DFT results

compound  symmetry  system  functional  remark  ¹⁷O A-tensor eigenvalue of smallest magnitude [MHz]  intermediate-magnitude principal value of the ¹⁷O hyperfine tensor [MHz]  oxygen-17 hyperfine interaction tensor eigenvalue farthest from zero [MHz]  core-polarization contribution to the ¹⁷O isotropic hyperfine coupling constant [MHz]
α-quartz SiO2  P3221  vacancy of O next to interstitial H, charge 0, spin 1/2, about C1 symmetry, nucleus: O with 2 Si at 1.61 Å, 2.94 Å from the atom with the most spin  HSE06  this charge is never the stable one  -52.2  -52.4  -73.3  4.52
monoclinic HfO2  P21/c  interstitial Ti, charge +3, spin 1/2, about C1 symmetry, nucleus: O with 1 Ti at 1.95 Å and 3 Hf at 2.13 to 2.23 Å, 1.95 Å from the atom with the most spin  HSE06  -  4.48  5.00  -15.9  3.84